crystal, symmetry, functional, result
SrHAsO4, P2/c, r2SCAN, electron density of states mass 0.46 m_e; effective density of conduction states at 300 K 7.9e+18 per cm³; distance to the next conduction band 2.32 eV; hole mass 4.5 m_e; hole density of states mass 10 m_e; effective density of valence states at 300 K 8.3e+20 per cm³
Li4PbFeO6, C2, r2SCAN+U, electron density of states mass 4.6 m_e; effective density of conduction states at 300 K 2.4e+20 per cm³; distance to the next conduction band of its spin 1.25 eV; hole mass 4.0 m_e; hole density of states mass 4.4 m_e; effective density of valence states at 300 K 2.4e+20 per cm³
triclinic C10H24AlNO, P-1, r2SCAN+rVV10, electron density of states mass 2.6 m_e; effective density of conduction states at 300 K 1.1e+20 per cm³; distance to the next conduction band 0.08 eV; hole mass 3.1 m_e; hole density of states mass 5.4 m_e; effective density of valence states at 300 K 3.1e+20 per cm³
tetragonal Rb4FeSbCl12, P4/mmm, r2SCAN+U+rVV10, electron density of states mass 1.1 m_e; effective density of conduction states at 300 K 3e+19 per cm³; distance to the next conduction band of its spin 0.38 eV; hole mass 2.3 m_e; hole density of states mass 3.4 m_e; effective density of valence states at 300 K 1.5e+20 per cm³
trigonal AgBiMnCl6, P-31c, r2SCAN+U+rVV10, electron density of states mass 1.4 m_e; effective density of conduction states at 300 K 4.3e+19 per cm³; distance to the next conduction band of its spin 0.03 eV; hole mass 3.1 m_e; hole density of states mass 4.9 m_e; effective density of valence states at 300 K 2.7e+20 per cm³
triclinic C14H14ClN, P-1, r2SCAN+rVV10, electron density of states mass 4.5 m_e; effective density of conduction states at 300 K 2.4e+20 per cm³; distance to the next conduction band 0.24 eV; hole mass 5.4 m_e; hole density of states mass 7.0 m_e; effective density of valence states at 300 K 4.7e+20 per cm³
rhombohedral NaCrSeS, R3m, r2SCAN, electron density of states mass 1.7 m_e; effective density of conduction states at 300 K 5.6e+19 per cm³; distance to the next conduction band of its spin 0.75 eV; distance to the conduction bottom of the other spin 0.54 eV; hole mass 3.3 m_e; hole density of states mass 4.4 m_e
rhombohedral Ba2Hf7O16, R-3, r2SCAN, electron density of states mass 4.5 m_e; effective density of conduction states at 300 K 2.4e+20 per cm³; distance to the next conduction band 0.49 eV; hole mass 3.6 m_e; hole density of states mass 4.2 m_e; effective density of valence states at 300 K 2.2e+20 per cm³
monoclinic CuHfF6, C2/m, r2SCAN, electron density of states mass 32 m_e; effective density of conduction states at 300 K 4.5e+21 per cm³; distance to the next conduction band of its spin 4.05 eV; hole mass 41 m_e; hole density of states mass 18 m_e; effective density of valence states at 300 K 2e+21 per cm³
Tl3InF6, Fm-3m, r2SCAN, electron density of states mass 2.3 m_e; effective density of conduction states at 300 K 8.7e+19 per cm³; distance to the next conduction band 0.82 eV; hole mass 1.8 m_e; hole density of states mass 6.4 m_e; effective density of valence states at 300 K 4e+20 per cm³
Nd2ZnMnO6, C2/m, r2SCAN+U, electron density of states mass 1.2 m_e; effective density of conduction states at 300 K 3.2e+19 per cm³; distance to the next conduction band of its spin 0.58 eV; hole mass 1.2 m_e; hole density of states mass 2.9 m_e; effective density of valence states at 300 K 1.2e+20 per cm³
triclinic AgZn3InS5, P1, r2SCAN, electron density of states mass 0.19 m_e; effective density of conduction states at 300 K 2.1e+18 per cm³; distance to the next conduction band 0.93 eV; hole mass 1.3 m_e; hole density of states mass 1.5 m_e; effective density of valence states at 300 K 4.8e+19 per cm³
rhombohedral UHSe2, R3m, r2SCAN+rVV10, electron density of states mass 12 m_e; effective density of conduction states at 300 K 9.8e+20 per cm³; distance to the next conduction band of its spin 0.21 eV; hole mass 6.2 m_e; hole density of states mass 6.0 m_e; effective density of valence states at 300 K 3.7e+20 per cm³
Cs6Mn3Cl14, P3, r2SCAN+U+rVV10, electron density of states mass 18 m_e; effective density of conduction states at 300 K 1.8e+21 per cm³; distance to the next conduction band of its spin 0.00 eV; distance to the conduction bottom of the other spin 1.76 eV; hole mass 30 m_e; hole density of states mass 11 m_e
orthorhombic LiSrLa3FeO8, Amm2, r2SCAN+U, electron density of states mass 16 m_e; effective density of conduction states at 300 K 1.5e+21 per cm³; distance to the next conduction band of its spin 0.37 eV; hole mass 5.1 m_e; hole density of states mass 6.2 m_e; effective density of valence states at 300 K 3.9e+20 per cm³
KAu2AsS4, I222, r2SCAN+rVV10, electron density of states mass 1.5 m_e; effective density of conduction states at 300 K 4.5e+19 per cm³; distance to the next conduction band 1.21 eV; hole mass 0.59 m_e; hole density of states mass 0.71 m_e; effective density of valence states at 300 K 1.5e+19 per cm³